First-principles data

Task: estimate the DFT-HSE06 result for Gd- and F-doped o-Hf0.5Zr0.5O2 (Pca2₁), Gd on 12.5% of cation sites and F on 6.25% of anion sites (stress-free, Hf14Zr14Gd4O60F4 SQS supercell, one configuration).
Answer: mean static permittivity (at fixed strain) 22.2, static permittivity along the long axis a (at fixed strain) 19.6, static permittivity along b (at fixed strain) 22.9 and static permittivity along the polar axis c (at fixed strain) 24.2

Q: What does DD-PBE0 + transition-state theory with r2SCAN prefactors give for interstitial H in amorphous In-Zn oxide (In:Zn = 5:1) (174-atom sample no. 7) (remark: a learned potential made the glass; the activation energy is too high, to judge by measurements)?
A: The log10 of the diffusivity's Arrhenius prefactor in cm²/s (charge +1, 100 to 400 °C) is -1.9.